Simulation summary

[DFT-r2SCAN] Cu2GeMgSe4 (I-42m), (110) facet, MgGeSe2 termination above Se: E_vac − E_F = 5.25 eV
[DFT-r2SCAN] Ga3OsTb (Pm-3m), (100) facet, 4 Ga termination above TbOs2: E_vac − E_F = 3.82 eV
[DFT-r2SCAN] ZnFeIrO6 (P-31c), (0001) surface, ending in Zn over 3 O: E_vac − E_F = 5.07 eV
[DFT-r2SCAN] Mo2V5 (C2/m), (001) facet, a half layer of V termination above V and Mo: E_vac − E_F = 3.90 eV
[DFT-r2SCAN] Cr2GaN MAX phase, (0001) facet, Cr termination above N: E_vac − E_F = 5.30 eV
[DFT-r2SCAN] PdSi3Sr (I4mm), (101) facet, Si termination above Pd: E_vac − E_F = 4.88 eV
[DFT-r2SCAN] kappa-Hf9Mo4Si, (10-10) facet, 2 Hf termination above 2 Hf: E_vac − E_F = 3.38 eV
[DFT-r2SCAN] Rh2MoO6 (P42/mnm), (110) surface, ending in O (out of 3 O) over 2 O (out of 3 O) and Rh4Mo2O6: E_vac − E_F = 6.06 eV
[DFT-r2SCAN] AlCr4Se8 (F-43m), (111) facet, Cr termination above 3 Se: E_vac − E_F = 4.64 eV
[DFT-r2SCAN] W (Pm-3n), (100) surface, ending in 3 W over W: E_vac − E_F = 4.96 eV [experiment: W (Im-3m): work function 4.5 eV ((100) face)]
[DFT-r2SCAN] Ti3CN2 (Immm), (001) surface, ending in half a plane of TiC over TiN: E_vac − E_F = 3.63 eV
[DFT-r2SCAN] Pd5SbAs (P4/mmm), (001) surface, ending in 2 Pd over As: E_vac − E_F = 4.96 eV
[DFT-r2SCAN] Sr2Au4GaSi3 (P-4m2), (100) surface, ending in SrAu2Si2 over SrAu2GaSi: E_vac − E_F = 3.94 eV
[DFT-r2SCAN] GdNi4P2 (P42/mnm), (100) facet, Ni termination above Ni and P: E_vac − E_F = 4.78 eV
[DFT-r2SCAN] CuHfNiPt (I-4m2), (101) facet, a half layer of Ni termination above Cu: E_vac − E_F = 4.52 eV
[DFT-r2SCAN] Al16Pd7Sc6 (Fm-3m), (110) facet, Sc2Pd3Al8 termination above 2 Al: E_vac − E_F = 4.31 eV